Simulation summary

According to DFT-HSE06, a Pb<sub>2</sub>CdSTe<sub>2</sub>(10-10) slab (P-3m1) (slab thickness = 11.3 Å) has an electron affinity of 4.08 eV. According to r2SCAN+SOC, a CsAsF<sub>4</sub>(100) slab (C2) (slab thickness = 15.2 Å) (remark: doubtful: it includes the strain energy of another functional's geometry) has a surface energy of 0.09 J/m2.